DFT results

| formula | symmetry | method | highest Gamma-point phonon wavenumber of the calculated cell [1/cm] |
|---|---|---|---|
| BaTe₃ | P4̄2₁m | DFT-PBEsol | 147.3 |